Calculated properties

TiCrC₂ (space group No. 166), (112̄0) slab, 5.9 Å thin film by r2SCAN → E_vac − E_F 3.97 eV
FeCoAs₂ (space group No. 31), (100) slab, 6.8 Å thin film by PBEsol (remark: doubtful) → average nearest-neighbor distance 2.266 Å, z_max − z_min of the slab's atomic positions 5.292 Å, shortest nearest-neighbor distance 2.240 Å